Zr substituting for Ti in TiB2 (space group P-3m1) (1 in 18) was studied in r²SCAN, where its average DOS within approximately ±0.4 eV of the Fermi level equals 0.130 states/eV per atom. In3AsSb2 (space group C2/m) was studied in PBEsol, where its average DOS within approximately ±0.4 eV of the Fermi level equals 0.369 states/eV per atom. Within HSE06, a La-for-Y substitution (La_Y) in TaYN2 (space group Pnma) (1 in 8) is found to have an average DOS within approximately ±0.4 eV of the Fermi level of 0.121 states/eV per atom. Within HSE06, Y3LaCa4Te7S (space group C2/m) (middle pair) is found to have an average DOS within approximately ±0.4 eV of the Fermi level of 0.369 states/eV per atom.